Simulation summary

crystal, symmetry, system, functional, remark, solution energy E_sol at solute saturation [eV], misfit volume ΔV [Å³ per solute atom]
Co3GaAl3, R-3m, dilute Si solute, r²SCAN, it replaces Ga, -0.16, -2.8